Calculated properties

protolytic ligand substitution of TiBr₄(g) with (CH₃)₂NNH₂(g) that produces Ti(CH₃N(CH₃)NH)Br₃(g) and releases HBr(g) by PBE0-D3(BJ)//ωB97X-D3(BJ) (remark: the same calculation in ωB97M-V missed its lab check on activation energies) -> activation enthalpy at 298 K (from separated reactants, singlet path) -7.2 kJ/mol
abstraction Zn(C₂H₅)₂(g) + H(g) → Zn(C₂H₄)(C₂H₅)(g) + H₂(g) by r2SCAN-D4//ωB97X-D3(BJ) (remark: the same calculation in ωB97M-V missed its lab check on activation energies) -> activation enthalpy at 298 K (from separated reactants, doublet path) -5.8 kJ/mol
gas-phase reaction Si(iBu)(NMe2)3 → SiH(NMe2)3 + Me2C=CH2 by CCSD(T)//PBE0-D3(BJ) (remark: not checked against measurements) -> activation enthalpy at 298 K (one step) 316.3 kJ/mol
gas-phase reaction CoCp(CO) + C6H5OH → CoH(OC6H5)Cp(CO), second reactant: a molecular model of a phenolic hydroxyl; surface modeled: an oxidised carbon mask, or a resist by r2SCAN-D4//ωB97X-D3(BJ) (remark: not checked against measurements) -> activation enthalpy at 298 K (from separated reactants, singlet path) 33.4 kJ/mol
gas-phase silyl group transfer between Ga(CH₃)₃ and SiH₂Cl₂ producing Ga(SiHCl₂)(CH₃)₂ and CH₄ by CCSD(T)//ωB97X-D3(BJ) (remark: not checked against measurements; its basis overbinds saddles with such heavy atoms, so the barrier is probably too low) -> activation enthalpy at 298 K (from separated reactants, singlet path) 138.2 kJ/mol
gas-phase reaction HfCl3(NEtMe) → HfCl3(NHMe) + C2H4 by ωB97M-V//PBE0-D3(BJ) (remark: not checked against measurements) -> activation enthalpy at 298 K (one step) 328.5 kJ/mol, Gibbs energy of activation at 298 K and 1 bar (one step) 328 kJ/mol, Gibbs energy of activation at 500 K and 1 bar (one step) 329 kJ/mol, Gibbs energy of activation at 700 K and 1 bar (one step) 329 kJ/mol
gas-phase reaction B(iBu)Cl2 → BHCl2 + Me2C=CH2 by ωB97M(2)//PBE0-D3(BJ) (remark: the same calculation in ωB97M-V missed its lab check) -> activation enthalpy at 298 K (one step) 140.3 kJ/mol
gas-phase reaction MoCl4(NCMe)2 + H2 → MoHCl3(NCMe)2 + HCl, NCMe: acetonitrile by ωB97M(2)//PBE0-D3(BJ) (remark: not checked against measurements; oxidative addition wasn't searched) -> activation enthalpy at 298 K (one step, from separated reactants) 138.5 kJ/mol
the gas-phase reaction SiH3(SiMe3) → SiH2 + SiHMe3 by r2SCAN-D4//ωB97M-V (remark: the same calculation in ωB97M-V missed its lab check; the saddle lies below the separated products) -> activation enthalpy at 298 K (one step) 151.7 kJ/mol
gas-phase abstraction Ni(tmeda)Cl2 + CH3 → Ni(CH3N(CH2)CH2CH2N(CH3)CH3)Cl2 + CH4, tmeda: tetramethylethylenediamine by r2SCAN-D4//ωB97X-D3(BJ) (remark: the same calculation in ωB97M-V missed its lab check on activation energies; spin-contaminated) -> activation enthalpy at 298 K (from separated reactants, doublet path) 54.8 kJ/mol
the gas-phase reaction SiCl3(CH2CH2CH3) + SiH3OH → SiCl2(OSiH3)(CH2CH2CH3) + HCl, second reactant: a molecular model of a lone silanol, in its smallest model; surface modeled: silica by ωB97M-V//ωB97X-D3(BJ) (remark: not checked against measurements; part of the path wasn't followed, so the barrier may be higher) -> activation enthalpy at 298 K (from separated reactants, singlet path) 58.0 kJ/mol
gas-phase reaction CoCl2(tmeda) + H2 → CoHCl(tmeda) + HCl, tmeda: tetramethylethylenediamine by ωB97M(2)//ωB97M-V (remark: not checked against measurements; the saddle lies below the separated products; oxidative addition wasn't searched) -> activation enthalpy at 298 K (one step, from separated reactants) 123.9 kJ/mol
the gas-phase reaction Bi(NMe2)3 + H2O → Bi(NMe2)2(OH) + HNMe2 by ωB97M-V//PBE0-D3(BJ) (remark: not checked against measurements; the barrier from the reactants' complex may be much higher) -> activation enthalpy at 298 K (one step, from separated reactants) 0.8 kJ/mol, Gibbs energy of activation at 298 K and 1 bar (one step, from separated reactants) 45 kJ/mol, Gibbs energy of activation at 500 K and 1 bar (one step, from separated reactants) 75 kJ/mol, Gibbs energy of activation at 700 K and 1 bar (one step, from separated reactants) 104 kJ/mol
the gas-phase reaction ZnCl(NHiPr) → ZnCl(NH2) + propene by CCSD(T)//PBE0-D3(BJ) (remark: not checked against measurements) -> activation enthalpy at 298 K (one step) 273.4 kJ/mol
the gas-phase ligand exchange WF6 + SiCl4 → WClF5 + SiCl3F by PBE0-D3(BJ)//ωB97X-D3(BJ) (remark: not checked against measurements) -> activation enthalpy at 298 K (from separated reactants, singlet path) 137.6 kJ/mol
the gas-phase oxidative addition RhCp + CH3CH2I → Rh(C2H5)CpI by PW6B95-D3(BJ)//ωB97X-D3(BJ) (remark: the same calculation in ωB97M-V missed its lab check on activation energies; backside and radical paths weren't searched) -> activation enthalpy at 298 K (from separated reactants, triplet path) -56.2 kJ/mol
the gas-phase reaction AlH3 + HF → AlH2F + H2 by ωB97M-V//PBE0-D3(BJ) (remark: not checked against measurements; the reactants first form a complex; the barrier from the reactants' complex may be much higher) -> activation enthalpy at 298 K (one step, from separated reactants) -35.5 kJ/mol, Gibbs energy of activation at 298 K and 1 bar (one step, from separated reactants) 1 kJ/mol, Gibbs energy of activation at 500 K and 1 bar (one step, from separated reactants) 26 kJ/mol, Gibbs energy of activation at 700 K and 1 bar (one step, from separated reactants) 52 kJ/mol
the gas-phase abstraction MoBr4 + H → MoBr3 + HBr by PBE0-D3(BJ)//ωB97X-D3(BJ) (remark: the same calculation in ωB97M-V missed its lab check on activation energies) -> activation enthalpy at 298 K (from separated reactants, quartet path) 2.0 kJ/mol
gas-phase reaction Zr(OtBu)4 + HF → ZrF(OtBu)3 + tBuOH by ωB97M(2)//PBE0-D3(BJ) (remark: not checked against measurements; the saddle lies below the separated products; the reactants first form a complex; the barrier from the reactants' complex may be much higher) -> activation enthalpy at 298 K (one step, from separated reactants) -44.1 kJ/mol
gas-phase reaction Be(OiPr)2 → BeH(OiPr) + Me2CO by CCSD(T)//PBE0-D3(BJ) (remark: not checked against measurements; the saddle lies below the separated products) -> activation enthalpy at 298 K (one step) 168.6 kJ/mol
the gas-phase reaction HfCl3(NHMe) → HfHCl3 + HN=CH2 by CCSD(T)//PBE0-D3(BJ) (remark: not checked against measurements; the saddle lies below the separated products) -> activation enthalpy at 298 K (one step) 188.5 kJ/mol
the gas-phase reaction ScMe3 + H2O → ScMe2(OH) + CH4 by CCSD(T)//PBE0-D3(BJ) (remark: not checked against measurements; the reactants first form a complex; the barrier from the reactants' complex may be much higher) -> activation enthalpy at 298 K (one step, from separated reactants) -97.8 kJ/mol
gas-phase reaction HfCl3(OiPr) → HfCl3(OH) + propene by r2SCAN-D4//PBE0-D3(BJ) (remark: not checked against measurements) -> activation enthalpy at 298 K (one step) 215.3 kJ/mol
reaction of TaF₅ with N₂H₄ to form Ta(NH₂NH)F₄ and HF in the gas phase by CCSD(T)//ωB97X-D3(BJ) (remark: the same calculation in ωB97M-V missed its lab check on activation energies; the saddle lies below the separated products; its basis overbinds saddles with such heavy atoms, so the barrier is probably too low) -> activation enthalpy at 298 K (from separated reactants, singlet path) 12.1 kJ/mol